Relaxed structures from a DFT study of these cases:
- an O vacancy with added H near the interface of SiO2 on the polar faces of 4H-SiC
- an O vacancy near the interface of SiO2 on the polar faces of 4H-SiC

They can include metastable forms and reference structures, such as a clean host or a free molecule. Learned potentials proposed many of the starting structures, and made any amorphous part.

A periodic cell (C91H9O62Si120, net moment 1 μB), relaxed in r2SCAN:
282
Lattice="11.0972 0 0 -0.4268 11.089 0 -0.8096 0.6209 25.9901" pbc="T T T"
C 4.045 4.633 0.504
C 3.16 7.624 0.634
C 7.944 1.035 0.738
C 4.91 1.636 0.655
C 0.958 5.295 0.729
C 6.142 6.858 0.705
C 8.26 9.027 0.701
C 10.838 0.112 0.768
C 1.871 2.38 0.76
C 9.998 3.046 0.783
C 7.019 3.886 0.774
C 9.17 6.063 0.812
C 0.17 8.286 0.8
C 5.292 9.814 0.779
C 2.304 10.555 0.759
Si 3.609 2.899 1.239
Si 2.741 5.851 1.17
Si 6.58 2.172 1.346
Si 5.724 5.125 1.293
Si 7.84 7.318 1.348
Si 4.865 8.084 1.335
Si 1.883 8.815 1.344
Si 7.02 10.318 1.273
Si 1.448 0.659 1.38
Si 0.591 3.574 1.384
Si 8.723 4.313 1.388
Si -0.238 6.582 1.431
Si 9.97 9.497 1.375
Si 4.019 11.04 1.36
Si 9.618 1.362 1.497
C 2.742 5.84 3.124
C 6.585 2.148 3.232
C 3.61 2.897 3.163
C 5.72 5.107 3.192
C 7.868 7.316 3.23
C 4.87 8.07 3.216
C 1.896 8.802 3.231
C 7.025 10.308 3.19
C 4.026 11.033 3.239
C 1.46 0.665 3.259
C 9.593 1.385 3.329
C 0.609 3.605 3.261
C 8.727 4.353 3.259
C -0.229 6.568 3.284
C 9.992 9.518 3.255
Si 5.301 3.384 3.84
Si 2.332 4.123 3.82
Si 4.441 6.338 3.821
Si 1.489 7.069 3.848
Si 6.585 8.568 3.834
Si 6.163 0.426 3.858
Si 3.177 1.176 3.854
Si 0.202 1.892 3.919
Si 8.29 2.629 3.887
Si 10.437 4.841 3.888
Si 7.43 5.591 3.851
Si 9.575 7.801 3.884
Si 3.599 9.304 3.863
Si 0.611 10.023 3.877
Si 8.719 10.747 3.896
C 6.167 0.414 5.75
C 5.309 3.378 5.74
C 2.339 4.123 5.731
C 7.439 5.593 5.741
C 4.451 6.34 5.724
C 1.49 7.071 5.743
C 6.588 8.562 5.732
C 3.181 1.17 5.756
C 0.198 1.895 5.792
C 8.293 2.629 5.767
C 10.44 4.847 5.766
C 9.582 7.804 5.766
C 3.604 9.301 5.756
C 0.618 10.027 5.771
C 8.722 10.752 5.775
Si 1.479 0.666 6.4
Si 9.576 1.393 6.384
Si 6.583 2.135 6.375
Si 3.61 2.89 6.383
Si 0.637 3.626 6.379
Si 8.725 4.359 6.37
Si 5.727 5.108 6.357
Si 2.76 5.841 6.379
Si -0.218 6.576 6.368
Si 7.863 7.324 6.359
Si 4.882 8.064 6.367
Si 1.905 8.796 6.386
Si 10.008 9.529 6.396
Si 7.013 10.275 6.391
Si 4.035 11.024 6.387
C 8.733 4.357 8.246
C 5.729 5.11 8.239
C -0.21 6.581 8.244
C 7.866 7.331 8.234
C 1.482 0.67 8.289
C 9.579 1.391 8.255
C 6.583 2.126 8.256
C 3.615 2.885 8.282
C 0.646 3.628 8.256
C 2.761 5.841 8.276
C 4.889 8.063 8.26
C 1.909 8.796 8.275
C 10.014 9.535 8.279
C 7.017 10.279 8.282
C 4.037 11.021 8.282
Si 10.042 3.107 8.849
Si 6.996 3.857 8.836
Si 9.166 6.114 8.826
Si 7.877 0.918 8.912
Si 4.886 1.652 8.936
Si 1.913 2.401 8.923
Si 4.037 4.608 8.915
Si 1.056 5.346 8.91
Si 6.168 6.829 8.883
Si 3.191 7.565 8.912
Si 0.201 8.3 8.899
Si 8.3 9.046 8.9
Si 5.312 9.784 8.916
Si 2.334 10.523 8.913
Si -0.661 11.266 8.906
C 10.058 3.096 10.71
C 6.993 3.848 10.687
C 9.171 6.12 10.674
C 7.885 0.923 10.821
C 1.914 2.409 10.829
C 4.045 4.609 10.822
C 1.059 5.343 10.819
C 6.175 6.827 10.777
C 3.2 7.567 10.816
C 0.201 8.295 10.789
C 8.303 9.045 10.794
C 5.316 9.784 10.818
C 2.334 10.524 10.801
C -0.661 11.275 10.797
C 4.887 1.652 10.864
Si 8.74 4.355 11.105
Si 1.479 0.675 11.41
Si 6.614 2.163 11.45
Si 5.779 5.092 11.388
Si -0.248 6.561 11.401
Si 7.89 7.298 11.386
Si 1.905 8.799 11.418
Si 10.022 9.543 11.395
Si 7.027 10.281 11.436
Si 9.594 1.427 11.45
Si 3.608 2.901 11.5
Si 0.611 3.622 11.459
Si 2.772 5.844 11.455
Si 4.912 8.057 11.452
Si 4.031 10.999 11.474
C 8.75 4.34 12.829
C 1.487 0.676 13.267
C 5.827 5.078 13.268
C -0.271 6.535 13.304
C 7.912 7.27 13.281
C 1.893 8.796 13.293
C 10.029 9.559 13.263
C 7.03 10.282 13.322
C 9.595 1.456 13.426
C 6.631 2.176 13.382
C 0.576 3.626 13.414
C 2.795 5.859 13.361
C 4.937 8.048 13.383
C 4.034 10.982 13.395
C 3.594 2.92 13.464
Si 7.647 5.439 13.802
Si 9.607 7.816 13.846
Si 8.366 2.88 13.885
Si 10.206 4.794 13.859
Si 4.568 6.297 13.919
Si 1.435 7.075 13.905
Si 0.632 10.043 13.887
Si 8.74 10.782 13.921
Si 6.181 0.429 13.968
Si 3.174 1.145 13.963
Si 0.235 1.873 13.995
Si 5.36 3.411 13.961
Si 2.259 4.196 14.046
Si 6.672 8.528 13.952
Si 3.585 9.213 14.006
C 8.728 4.408 15.154
H 1.282 7.153 15.353
O 9.543 7.953 15.476
O 0.69 10.205 15.534
O 6.069 0.441 15.586
O 2.969 1.024 15.594
O 5.533 3.619 15.593
O 4.81 6.157 15.551
O 6.991 8.574 15.585
O 3.42 8.913 15.617
O 8.742 10.534 15.552
O 0.434 1.654 15.656
O 2.007 4.491 15.663
Si 8.489 9.021 16.112
Si 1.541 0.542 16.221
H 8.708 4.448 16.24
Si 5.205 4.906 16.52
Si 6.223 0.771 17.148
H 10.397 1.74 17.124
Si 2.427 5.14 17.097
O 2.514 6.757 17.098
Si 3.223 8.221 17.077
O 7.449 1.809 17.315
O 3.899 4.55 17.405
O 4.884 1.486 17.737
O 6.29 5.277 17.654
O 4.691 8.129 17.744
O 8.754 8.99 17.672
O 1.228 11.506 17.824
O 6.087 10.439 17.887
O 10.005 1.528 17.983
O 2.32 9.173 18.008
O 1.512 4.609 18.321
Si 8.599 2.176 18.393
O 8.737 3.799 18.505
O 8.953 6.511 18.675
Si 5.619 9.085 18.652
Si 8.451 8.035 18.928
Si 1.529 10.276 18.896
Si 4.551 2.229 19.144
O 6.851 8.161 19.152
O 2.993 2.632 19.291
Si 5.892 5.041 19.25
O 5.496 3.488 19.43
Si 8.71 5.108 19.463
Si 1.88 3.736 19.653
H 4.841 5.944 19.712
O 8.124 1.507 19.791
O 4.798 9.544 19.953
O 7.238 5.251 20.126
O 0.523 3.032 20.191
O 9.262 8.655 20.156
O 2.461 10.669 20.202
O 4.947 1.153 20.275
O 9.808 4.911 20.626
Si 4.029 10.761 20.668
O 2.419 4.706 20.869
Si 8.586 1.25 21.312
Si -0.523 3.641 21.284
O 9.08 11.011 21.422
Si 9.245 9.409 21.579
O 9.506 2.524 21.726
O 1.04 6.761 21.77
O 7.252 1.078 22.231
Si 1.638 5.298 22.168
O -0.407 9.035 22.239
O 4.511 10.668 22.214
H 8.118 8.865 22.336
O 0.402 4.261 22.487
Si 0.16 7.64 22.808
Si 5.579 11.546 23.076
O 9.956 6.736 23.205
O 2.523 5.54 23.504
O 5.16 1.544 23.879
O 8.799 4.444 24.104
O 1.122 7.91 24.087
O 4.072 3.701 24.221
O 9.751 2.029 24.317
O 5.067 5.986 24.317
O 3.921 8.18 24.275
O 6.659 8.24 24.303
O 2.373 10.116 24.335
O 6.162 10.652 24.275
O -0.02 11.227 24.341
O 2.574 1.595 24.382
O 8.7 10.379 24.356
Si 9.573 5.846 24.484
Si 3.659 5.182 24.606
Si 4.026 2.213 24.771
Si 5.302 7.508 24.832
Si 2.429 8.563 24.779
Si 7.298 9.672 24.84
Si 1.479 11.314 24.908
Si 9.623 11.632 24.901
Si 8.777 3.11 25.05
O 7.428 2.128 25.328
O -0.106 5.64 25.292
O 8.543 6.756 25.354
H 0.982 3.012 25.656
H 6.241 4.495 25.669
H -0.655 8.863 25.695
H 4.453 10.447 25.676

A periodic cell (C91H9O62Si120, charge -1), relaxed in r2SCAN:
282
Lattice="11.0972 0 0 -0.4268 11.089 0 -0.8096 0.6209 25.9901" pbc="T T T"
C 4.033 4.641 0.504
C 3.144 7.629 0.621
C 7.935 1.045 0.732
C 4.896 1.644 0.659
C 0.947 5.303 0.724
C 6.132 6.866 0.696
C 8.248 9.03 0.697
C 10.826 0.114 0.76
C 1.859 2.386 0.76
C 9.989 3.052 0.781
C 7.007 3.892 0.772
C 9.159 6.068 0.808
C 0.158 8.291 0.798
C 5.278 9.821 0.776
C 2.29 10.562 0.758
Si 3.597 2.906 1.239
Si 2.729 5.858 1.166
Si 6.568 2.177 1.343
Si 5.712 5.133 1.287
Si 7.829 7.324 1.343
Si 4.852 8.089 1.324
Si 1.871 8.82 1.338
Si 7.009 10.324 1.262
Si 1.434 0.663 1.376
Si 0.58 3.582 1.379
Si 8.713 4.318 1.382
Si -0.25 6.587 1.428
Si 9.957 9.501 1.369
Si 4.006 11.046 1.358
Si 9.609 1.366 1.489
C 2.729 5.844 3.123
C 6.573 2.152 3.231
C 3.596 2.901 3.165
C 5.707 5.112 3.19
C 7.855 7.319 3.228
C 4.857 8.073 3.211
C 1.884 8.805 3.228
C 7.013 10.312 3.186
C 4.013 11.036 3.238
C 1.447 0.669 3.257
C 9.581 1.388 3.325
C 0.597 3.61 3.259
C 8.714 4.356 3.256
C -0.242 6.572 3.283
C 9.979 9.521 3.253
Si 5.289 3.387 3.839
Si 2.319 4.127 3.82
Si 7.417 5.594 3.849
Si 4.428 6.341 3.819
Si 1.476 7.072 3.848
Si 6.571 8.571 3.83
Si 6.15 0.429 3.856
Si 3.164 1.179 3.854
Si 0.189 1.895 3.917
Si 8.278 2.632 3.885
Si 10.424 4.844 3.887
Si 9.561 7.804 3.883
Si 3.586 9.306 3.861
Si 0.598 10.026 3.876
Si 8.706 10.75 3.893
C 6.153 0.415 5.749
C 5.296 3.379 5.74
C 2.326 4.124 5.732
C 7.425 5.594 5.741
C 4.437 6.342 5.724
C 1.477 7.072 5.744
C 6.573 8.563 5.731
C 3.167 1.171 5.757
C 0.184 1.896 5.791
C 8.28 2.63 5.765
C 10.426 4.848 5.765
C 9.568 7.805 5.765
C 3.591 9.302 5.756
C 0.605 10.027 5.771
C 8.707 10.753 5.774
Si 1.466 0.667 6.403
Si 9.562 1.394 6.385
Si 6.569 2.136 6.377
Si 3.597 2.891 6.386
Si 0.623 3.627 6.381
Si 8.711 4.359 6.371
Si 5.713 5.109 6.36
Si 2.746 5.843 6.382
Si -0.232 6.576 6.371
Si 7.849 7.325 6.361
Si 4.869 8.065 6.37
Si 1.892 8.796 6.389
Si 9.994 9.529 6.397
Si 6.999 10.275 6.394
Si 4.021 11.024 6.39
C 8.719 4.356 8.246
C 5.714 5.109 8.242
C -0.224 6.579 8.245
C 7.85 7.33 8.235
C 1.467 0.668 8.289
C 9.564 1.389 8.255
C 6.569 2.124 8.258
C 3.602 2.884 8.283
C 0.632 3.627 8.257
C 2.747 5.84 8.278
C 4.875 8.061 8.264
C 1.896 8.794 8.278
C 9.998 9.533 8.279
C 7.001 10.277 8.284
C 4.023 11.018 8.284
Si 6.981 3.856 8.841
Si 9.151 6.112 8.831
Si 7.862 0.915 8.918
Si 4.871 1.649 8.943
Si 1.898 2.4 8.927
Si 10.027 3.104 8.854
Si 4.022 4.606 8.922
Si 1.042 5.344 8.916
Si 6.154 6.828 8.891
Si 3.178 7.562 8.921
Si 0.186 8.298 8.904
Si 8.284 9.044 8.907
Si 5.297 9.781 8.927
Si 2.321 10.52 8.919
Si -0.676 11.264 8.909
C 10.042 3.091 10.711
C 6.977 3.844 10.689
C 9.154 6.116 10.678
C 7.869 0.917 10.825
C 1.9 2.407 10.828
C 4.03 4.606 10.826
C 1.045 5.339 10.825
C 6.16 6.824 10.784
C 3.187 7.562 10.824
C 0.185 8.291 10.79
C 8.285 9.042 10.799
C 5.301 9.778 10.829
C 2.32 10.52 10.804
C -0.678 11.271 10.796
C 4.872 1.645 10.868
Si 8.724 4.351 11.111
Si 1.464 0.672 11.412
Si 5.764 5.088 11.397
Si -0.264 6.558 11.408
Si 7.874 7.295 11.399
Si 1.89 8.793 11.426
Si 10.004 9.539 11.401
Si 9.578 1.422 11.459
Si 6.598 2.158 11.458
Si 3.594 2.896 11.508
Si 0.596 3.617 11.466
Si 2.759 5.84 11.472
Si 4.898 8.052 11.475
Si 7.01 10.276 11.454
Si 4.015 10.993 11.493
C 8.734 4.334 12.833
C 1.469 0.674 13.258
C 5.812 5.073 13.27
C -0.289 6.529 13.306
C 7.897 7.266 13.292
C 1.875 8.787 13.291
C 10.01 9.553 13.262
C 7.013 10.278 13.341
C 9.577 1.448 13.427
C 6.616 2.169 13.381
C 0.558 3.617 13.413
C 2.781 5.851 13.379
C 4.924 8.041 13.408
C 4.015 10.972 13.412
C 3.58 2.913 13.462
Si 7.631 5.432 13.809
Si 8.35 2.873 13.892
Si 10.191 4.787 13.862
Si 1.417 7.07 13.917
Si 9.593 7.812 13.858
Si 0.616 10.041 13.882
Si 8.726 10.774 13.936
Si 6.16 0.428 13.994
Si 3.152 1.139 13.974
Si 0.218 1.862 14.007
Si 5.348 3.404 13.965
Si 4.56 6.287 13.953
Si 6.662 8.524 13.982
Si 3.558 9.196 14.041
Si 2.242 4.181 14.056
C 8.714 4.401 15.157
H 1.246 7.145 15.363
O 9.537 7.946 15.485
O 0.665 10.204 15.511
O 6.047 0.472 15.606
O 2.927 1.039 15.591
O 5.543 3.607 15.586
O 4.83 6.125 15.574
O 7.001 8.571 15.61
O 3.359 8.857 15.628
O 8.745 10.524 15.564
O 0.399 1.639 15.657
O 1.981 4.438 15.668
Si 1.508 0.525 16.249
H 8.692 4.437 16.243
Si 8.501 9.019 16.15
Si 5.197 4.863 16.55
Si 2.409 5.084 17.108
O 2.501 6.685 17.064
Si 3.094 8.209 17.125
Si 6.288 0.799 17.17
O 7.638 1.708 17.235
H 10.502 1.754 17.23
O 3.881 4.491 17.404
O 6.267 5.203 17.704
O 8.803 8.988 17.708
O 5.138 1.769 17.769
O 4.563 8.167 17.806
O 1.192 11.45 17.827
O 6.119 10.453 17.89
O 2.03 9.019 18.013
O 10.123 1.603 18.106
O 1.506 4.547 18.338
Si 8.656 2.168 18.401
O 8.7 3.8 18.511
Si 2.544 10.574 18.481
Si 5.566 9.114 18.647
O 8.965 6.511 18.692
Si 8.393 8.018 18.936
O 6.789 8.084 18.975
Si 4.601 2.249 19.218
O 3.013 2.591 19.31
Si 5.873 5.077 19.319
Si 8.705 5.108 19.472
O 5.404 3.576 19.656
Si 1.895 3.683 19.672
H 4.864 6.054 19.718
O 8.127 1.502 19.788
H -0.224 10.331 19.908
O 5.001 9.539 20.092
O 0.541 2.992 20.236
O 7.248 5.283 20.156
O 2.493 10.509 20.24
O 4.985 1.142 20.318
O 9.02 8.613 20.289
O 9.816 4.884 20.621
Si 4.05 10.723 20.672
O 2.416 4.675 20.886
Si 9.959 9.785 20.902
Si 8.568 1.237 21.317
Si -0.523 3.618 21.293
O 9.008 10.971 21.489
O 9.5 2.508 21.735
O 1.023 6.737 21.755
O -0.315 9.066 22.116
Si 1.623 5.283 22.166
O 7.241 1.109 22.252
O 4.488 10.683 22.255
O 0.384 4.255 22.506
Si 0.154 7.674 22.748
Si 5.566 11.556 23.076
O 9.941 6.803 23.202
O 2.503 5.547 23.509
O 5.166 1.555 23.912
O 1.103 7.943 24.049
O 8.808 4.466 24.103
O 4.06 3.71 24.227
O 9.745 2.033 24.319
O 5.057 5.992 24.315
O 3.907 8.182 24.27
O 6.651 8.251 24.281
O 2.377 10.132 24.346
O 6.162 10.675 24.292
O -0.026 11.23 24.335
O 2.56 1.61 24.388
O 8.699 10.362 24.353
Si 9.573 5.882 24.464
Si 3.644 5.192 24.6
Si 4.016 2.221 24.772
Si 5.294 7.518 24.815
Si 2.412 8.571 24.756
Si 7.29 9.678 24.828
Si 1.47 11.324 24.903
Si 9.609 11.625 24.883
Si 8.776 3.125 25.04
O 7.424 2.147 25.327
O -0.114 5.664 25.285
O 8.532 6.769 25.351
H 0.972 3.018 25.655
H 6.228 4.499 25.667
H -0.668 8.864 25.693
H 4.439 10.457 25.673

A periodic cell (C91H9O62Si120, net moment 1 μB), relaxed in r2SCAN:
282
Lattice="11.0972 0 0 -0.4268 11.089 0 -0.8096 0.6209 25.9901" pbc="T T T"
C 4.032 4.623 0.511
C 3.148 7.617 0.64
C 7.928 1.027 0.747
C 4.887 1.633 0.679
C 0.945 5.286 0.734
C 6.128 6.849 0.706
C 8.232 9.024 0.686
C 10.823 0.106 0.771
C 1.857 2.373 0.772
C 9.984 3.038 0.79
C 7.006 3.877 0.781
C 9.155 6.055 0.821
C 0.155 8.279 0.803
C 5.279 9.81 0.779
C 2.288 10.546 0.767
Si 2.729 5.843 1.175
Si 3.592 2.894 1.257
Si 5.712 5.118 1.298
Si 7.825 7.314 1.346
Si 4.854 8.078 1.336
Si 1.869 8.806 1.35
Si 7.005 10.312 1.279
Si 1.433 0.651 1.386
Si 6.566 2.165 1.355
Si 0.577 3.567 1.392
Si 8.711 4.306 1.397
Si -0.251 6.574 1.435
Si 9.95 9.489 1.369
Si 4.004 11.031 1.369
Si 9.605 1.354 1.503
C 2.735 5.834 3.13
C 6.578 2.143 3.242
C 3.601 2.893 3.177
C 5.713 5.102 3.199
C 7.861 7.312 3.232
C 4.864 8.065 3.22
C 1.888 8.796 3.237
C 7.017 10.303 3.197
C 4.018 11.026 3.247
C 1.452 0.66 3.266
C 9.586 1.38 3.337
C 0.601 3.6 3.269
C 8.72 4.347 3.268
C -0.236 6.563 3.29
C 9.981 9.512 3.255
Si 5.296 3.379 3.849
Si 2.324 4.119 3.829
Si 4.435 6.333 3.826
Si 6.579 8.563 3.839
Si 6.156 0.421 3.865
Si 3.169 1.17 3.862
Si 0.196 1.887 3.926
Si 8.284 2.624 3.896
Si 10.431 4.836 3.896
Si 7.425 5.587 3.856
Si 1.483 7.063 3.854
Si 9.568 7.796 3.888
Si 3.592 9.297 3.869
Si 0.603 10.017 3.881
Si 8.713 10.742 3.901
C 5.31 3.375 5.749
C 2.338 4.12 5.74
C 7.44 5.59 5.749
C 4.451 6.337 5.731
C 6.588 8.559 5.739
C 6.167 0.411 5.758
C 3.18 1.167 5.764
C 0.197 1.892 5.8
C 8.294 2.626 5.776
C 10.439 4.844 5.774
C 1.49 7.067 5.75
C 9.583 7.802 5.772
C 3.604 9.297 5.763
C 0.617 10.024 5.776
C 8.722 10.749 5.782
Si 1.479 0.663 6.408
Si 9.578 1.39 6.393
Si 6.585 2.132 6.383
Si 3.61 2.888 6.39
Si 0.637 3.624 6.387
Si 8.727 4.356 6.378
Si 5.729 5.106 6.364
Si 2.76 5.839 6.386
Si -0.218 6.573 6.376
Si 7.865 7.322 6.366
Si 4.884 8.061 6.373
Si 1.905 8.793 6.392
Si 10.009 9.526 6.403
Si 7.015 10.272 6.399
Si 4.035 11.02 6.393
C 5.737 5.109 8.247
C 7.874 7.331 8.242
C 1.487 0.669 8.297
C 9.587 1.389 8.266
C 6.592 2.125 8.266
C 3.621 2.884 8.289
C 0.652 3.626 8.266
C 8.741 4.356 8.256
C 2.767 5.84 8.283
C -0.204 6.58 8.253
C 4.897 8.062 8.267
C 1.915 8.796 8.282
C 10.021 9.534 8.288
C 7.026 10.278 8.291
C 4.044 11.02 8.289
Si 7.005 3.857 8.845
Si 9.174 6.112 8.836
Si 7.886 0.917 8.925
Si 4.894 1.652 8.941
Si 1.92 2.401 8.931
Si 10.05 3.104 8.862
Si 4.045 4.608 8.92
Si 1.062 5.345 8.919
Si 6.177 6.829 8.89
Si 3.199 7.565 8.917
Si 0.208 8.299 8.908
Si 8.309 9.045 8.911
Si 5.322 9.783 8.922
Si 2.342 10.522 8.919
Si -0.653 11.264 8.919
C 10.072 3.094 10.725
C 7.008 3.85 10.697
C 9.183 6.119 10.686
C 7.902 0.924 10.837
C 1.928 2.411 10.837
C 4.059 4.613 10.827
C 1.07 5.342 10.831
C 6.191 6.829 10.784
C 3.214 7.569 10.819
C 0.213 8.296 10.8
C 8.319 9.046 10.808
C 5.334 9.785 10.823
C 2.349 10.527 10.806
C -0.646 11.274 10.813
C 4.902 1.655 10.868
Si 8.754 4.355 11.118
Si 1.496 0.678 11.421
Si 5.794 5.095 11.395
Si -0.236 6.563 11.413
Si 7.905 7.3 11.399
Si 1.92 8.801 11.419
Si 10.037 9.543 11.415
Si 7.044 10.281 11.449
Si 9.613 1.426 11.473
Si 6.629 2.166 11.459
Si 3.624 2.906 11.502
Si 0.625 3.62 11.473
Si 2.786 5.847 11.459
Si 4.929 8.058 11.453
Si 4.049 11.002 11.473
C 8.77 4.34 12.843
C 1.515 0.681 13.278
C 5.845 5.085 13.275
C -0.255 6.537 13.319
C 7.932 7.273 13.297
C 1.915 8.8 13.29
C 10.052 9.561 13.289
C 7.054 10.282 13.338
C 6.65 2.182 13.393
C 0.594 3.623 13.434
C 2.812 5.865 13.364
C 4.958 8.053 13.38
C 4.062 10.986 13.387
C 9.623 1.454 13.465
C 3.615 2.93 13.462
Si 7.665 5.442 13.813
Si 8.387 2.881 13.902
Si 10.226 4.795 13.873
Si 4.584 6.306 13.918
Si 1.455 7.082 13.906
Si 9.626 7.818 13.873
Si 0.664 10.05 13.899
Si 6.205 0.432 13.969
Si 3.209 1.153 13.951
Si 0.274 1.866 14.039
Si 5.378 3.419 13.969
Si 2.277 4.203 14.049
Si 6.69 8.529 13.966
Si 3.608 9.22 13.991
Si 8.762 10.778 13.952
C 8.744 4.412 15.168
H 1.302 7.169 15.353
O 9.552 7.946 15.507
O 0.759 10.213 15.541
O 6.107 0.446 15.589
O 3.061 1.042 15.587
O 5.542 3.64 15.602
O 4.818 6.18 15.552
O 6.999 8.57 15.603
O 3.455 8.929 15.6
O 8.758 10.519 15.586
O 0.518 1.639 15.706
O 2.021 4.505 15.665
Si 8.494 9.007 16.151
Si 1.673 0.525 16.282
H 8.721 4.457 16.254
Si 5.212 4.932 16.522
Si 6.238 0.789 17.147
H 10.412 1.723 17.091
Si 2.427 5.168 17.095
O 2.507 6.782 17.095
Si 3.204 8.252 17.055
O 7.485 1.807 17.331
O 3.902 4.586 17.409
O 4.899 1.548 17.687
O 6.298 5.31 17.656
O 8.728 8.98 17.721
O 4.651 8.163 17.764
O 2.242 9.214 17.915
O 6.061 10.465 17.91
O 10.044 1.515 17.969
O 1.5 4.641 18.315
Si 8.624 2.169 18.417
O 8.765 3.788 18.549
Si 1.6 10.587 18.482
H -0.573 11.089 18.562
Si 5.588 9.107 18.674
O 8.944 6.533 18.763
O 0.028 10.366 18.83
Si 8.424 8.06 19.012
Si 4.535 2.287 19.09
O 2.953 2.635 19.212
Si 5.879 5.097 19.25
O 6.81 8.176 19.179
O 5.439 3.556 19.42
Si 8.703 5.109 19.51
Si 1.856 3.746 19.634
H 4.849 6.024 19.705
O 8.182 1.442 19.791
O 2.442 10.857 19.889
O 4.735 9.583 19.952
O 7.22 5.239 20.144
O 4.967 1.215 20.205
O 0.498 3.03 20.165
O 9.155 8.67 20.296
Si 3.953 10.849 20.56
O 9.781 4.882 20.683
O 2.408 4.679 20.867
Si 9.958 9.855 21.091
Si -0.537 3.6 21.3
Si 8.504 1.227 21.363
O 8.799 10.895 21.635
O 9.508 2.462 21.728
O 1.011 6.718 21.778
O 4.341 10.783 22.143
O 7.108 1.197 22.197
Si 1.624 5.263 22.174
O -0.362 9.034 22.279
O 0.407 4.202 22.493
Si 0.144 7.616 22.819
Si 5.483 11.553 23.031
O 9.936 6.725 23.215
O 2.515 5.505 23.503
O 5.125 1.478 23.975
O 8.787 4.429 24.107
O 1.121 7.862 24.098
O 6.135 10.579 24.128
O 4.072 3.679 24.232
O 9.73 2.015 24.319
O 5.05 5.971 24.32
O 3.912 8.176 24.279
O 6.66 8.204 24.299
O 2.342 10.1 24.337
O -0.042 11.214 24.344
O 2.538 1.593 24.402
O 8.676 10.362 24.373
Si 9.557 5.832 24.491
Si 3.648 5.161 24.612
Si 3.989 2.202 24.807
Si 5.292 7.493 24.831
Si 2.415 8.546 24.782
Si 7.266 9.661 24.807
Si 1.454 11.301 24.916
Si 9.598 11.614 24.901
Si 8.762 3.097 25.056
O 7.417 2.11 25.336
O -0.121 5.621 25.299
O 8.529 6.737 25.365
H 0.972 3.008 25.667
H 6.232 4.485 25.677
H -0.667 8.852 25.698
H 4.444 10.449 25.675
